| formula | symmetry | functional | remark | result |
|---|---|---|---|---|
| V2SiO4 | C2/m | r2SCAN+U | - | density 4.68 g/cm³ |
| Hg16Be16Te31S | C2, No. 5 | HSEsol | - | calculated band-gap energy (incl. SOC) 1.46 eV; density 7.10 g/cm³; energy above the convex hull of competing phases 33 meV/atom |
| Ba2BiIrO6 | R-3, No. 148 | r2SCAN meta-GGA | the magnetic order is undecided | largest atomic magnetic moment 0.88 Bohr magnetons; Js 0.15 T; modulus of the electron spin polarization P(EF) 100 %; FM stabilisation energy against the most favourable competing order -3 meV per magnetic atom |
| Hf5Ge4 | Pnma | r2SCAN, for its lowest face | - | surface formation energy per unit area 1.56 J m⁻²; work function Φ 4.91 eV |